Simulation summary

PbVO3 in P4/nmm by DFT (r2SCAN) → formation energy -1.94 eV/atom
Sn2Sb2Te5 in P3m1 by rev-vdW-DF2 → density 6.30 g/cm³, states at Fermi level 0.03 per eV per atom
seifertite (silica) in Pbcn by r2SCAN0 → formation energy -2.90 eV/atom [lab value: SiO2 (phase not stated): formation enthalpy -910.7 kJ/mol (298 K)]
KBaCu4O4 in I-4m2 by DFT-PBEsol (remark: the magnetic order is undecided) → magnetic moment 0.10 μB/atom
Ba2AcNbO6 (barium actinium niobium oxide) in Fm-3m by hybrid DFT (HSE06) → calculated least direct gap 4.60 eV
CuNi3O4 (copper nickel oxide) in I4/mmm by DFT (r2SCAN) → magnetic moment 0.00 μB/atom
Pt2CuAl intermetallic in P4/mmm by DFT (r2SCAN) → magnetic moment 0.00 μB/atom
La5Ge3As in P6_3/mcm by DFT-PBE → density 6.14 g/cm³, energy above competing phases 103 meV/atom, cohesive energy 4.81 eV/atom, states at Fermi level 0.16 per eV per atom